Calculated properties

| formula | symmetry | case | method | remark | result |
|---|---|---|---|---|---|
| H4NBr | P-43m, No. 215 | (110) facet, 14.0 Å thin film | r2SCAN meta-GGA | - | vertical distance between the film's topmost and bottommost nuclei 12.84 Å; shortest interatomic distance d_min 1.018 Å |
| ordered LiTa0.5Nb0.5O3 | R3, No. 146 | neutral O interstitial (O_i), 40-atom simulation cell, with respect to the elemental phases | GGA-PBEsol | - | E_form 1.52 eV |
| RbTiPBr2 | P-6m2, No. 187 | - | PET-OMat-S (machine-learned potential) | - | isotropic shear modulus μ (Hill approximation) 9.92 GPa; E_VRH 27.19 GPa; c11 46.66 GPa; c12 41.07 GPa; c13 16.15 GPa; c33 75.10 GPa |
| ordered In0.25Ga0.75Se | Cm, No. 8 | 2D sheet, 2 layers thick | DFT-LDA | - | harmonic mean of the directional hole effective masses 1.755 mₑ |
| ordered CuSe0.5Te0.5 | Pmm2, No. 25 | 2D sheet, 2 layers thick | r²SCAN+rVV10 | - | DOS within ~0.2 eV of E_F 0.382 states/eV per atom |
| ordered Sn0.5Si0.5O2 | C2221, No. 20 | - | GGA-PBEsol | - | ΔH_f -2.06 eV per atom |
| C54 titanium disilicide | Fddd, No. 70 | Mn-on-Ti substitution (Mn_Ti), sublattice concentration 1/12 | GGA-PBE | - | substitution energy 1.02 eV |
| Cd2PCl | - | (11-20) film, about 9 Å thick (on the ordered crystal's own axes), with As for the outermost P | r²SCAN+D3(BJ) | - | IP 5.38 eV |
| fcc titanium | - | (111) facet, 9.5 Å thin film | revPBE | - | DOS within ~0.2 eV of E_F 2.007 states/eV per atom |
| vanadium chromium telluride (V3CrTe6) | R-3, No. 148 | - | PET-OMat-S (machine-learned potential) | - | cell volume per atom 24.9 Å³/atom |
| MnP-type iron(III) phosphide | - | Te-on-P substitution (Te_P), biaxial ε_∥ = +4.5% on (001), doping level 1/16 | GGA-PBEsol | - | substitution energy 1.97 eV |
| half-Heusler MgAuSn | F-43m, No. 216 | neutral Sn vacancy (V_Sn), periodic cell with 24 atoms | GGA-PBE | doubtful | DOS within ~0.4 eV of E_F 0.349 states/eV per atom |